Computed values

When Y2Ni3ZnSn4 [P-4m2] is calculated with r2SCAN, the mean interband ε″ (800–2500 nm) is 22.

When InHfTe2 [R3m] is calculated with r²SCAN+rVV10, the mean interband ε″ (800–2500 nm) is 19.

We ran r²SCAN+rVV10 on EuAcS2 [P4/mmm] and found that its mean interband ε″ (800–2500 nm) is 9.3.

We ran r2SCAN on Nb3Co5 [Cmmm] and found that its mean interband ε″ (800–2500 nm) is 37.

We ran r²SCAN+rVV10 on In2Nb3Se4S2 [P-6m2] and found that its mean interband ε″ (800–2500 nm) is 13.

When Nb4WMn5 [P4/mmm] is calculated with r2SCAN, the mean interband ε″ (800–2500 nm) is 25.

We ran r2SCAN on WRh4Pt4 [P1] and found that its mean interband ε″ (800–2500 nm) is 99.

When TiNbMnFe [P4mm] is calculated with r2SCAN, the mean interband ε″ (800–2500 nm) is 39.